crystal  system  method  remark  result
single Zr adatom on the bare wurtzite ZnO(10-10) surface  -  GGA-PBEsol  the same calculation in r2SCAN+rVV10 missed its lab check on barriers; the adatom is metastable, as it's lower once it enters or rearranges the surface; it may sink or react before it hops; assumes that the spin changes freely along the path  hopping diffusion barrier in the easiest direction 1.589 eV
a-GeSe  reaction Ge-Ge + H2O → Ge-OH + H-Ge of one molecule with one Ge-Ge bond, after reaction, typical Ge–Ge bond of 2.5 Å (attacked Ge: 2 Se, 2 Ge, leaving Ge: 2 Se, 2 Ge at 92°, 99°, 144° to the bond)  r2SCAN+rVV10  a learned potential made the glass  distance from the attacked Ge to the leaving Ge 3.27 Å; distance from the attacked Ge to the molecule's O 1.84 Å; distance from the molecule's O to the transferred H 2.33 Å; distance from the leaving Ge to the transferred H 1.55 Å